First-principles data

Ta2CuZn3 (10-10) [P63/mmc, hexagonal], terminated at a different atomic plane / r2SCAN meta-GGA / surface energy: 2.12 J/m²
Cu3TeS2 (011) [Imm2, orthorhombic] / r2SCAN meta-GGA / surface energy: 0.42 J/m²
CaLaAg2O4 (103) [P4/mmm, tetragonal] / DFT (PBEsol) (remark: perhaps lowered by a distortion) / surface energy: 0.44 J/m²
YZrRu (101) [Pnma, orthorhombic] / DFT (PBEsol) / surface energy: 1.42 J/m²
MgB2C2 (001) [Cmce, orthorhombic] / r2SCAN meta-GGA / surface energy: 1.65 J/m²
Sr3Ge2P2 (10-1) [P21/m, monoclinic] / r²SCAN+rVV10 / surface energy: 0.59 J/m²
Bi2GaO5 (111) [C2/c, monoclinic] / r2SCAN meta-GGA (remark: perhaps lowered by a distortion) / surface energy: 0.54 J/m²
K5CuO2(O2) [P212121, orthorhombic], (210) surface plane / r²SCAN+U (remark: perhaps lowered by a distortion) / surface energy: 0.30 J/m²
Ta13Nb2 (210) [P42/mnm, tetragonal] / r2SCAN meta-GGA / surface energy: 2.79 J/m²
LiPdF5 [C2/c], (010) surface / r2SCAN meta-GGA / surface energy: 0.29 J/m²
NbOsSb (111) [F-43m, cubic] / r2SCAN meta-GGA (remark: may be polar) / surface energy: 1.92 J/m²
BaPd2Al2 [I4/mmm], (102) surface / r2SCAN meta-GGA (remark: perhaps lowered by a distortion) / surface energy: 0.86 J/m²
LaSnBi (111) [Cmcm, orthorhombic] / r2SCAN meta-GGA / surface energy: 0.75 J/m²
LaNdRhIrO6 (11-20) [R3, rhombohedral] / r2SCAN meta-GGA / surface energy: 1.40 J/m²
Ba4MgSb3O12 (100) [Im-3m, cubic] / r2SCAN meta-GGA / surface energy: 0.88 J/m²
Hf5Ge3N (10-11) [P63/mcm, hexagonal] / r2SCAN meta-GGA / surface energy: 1.99 J/m²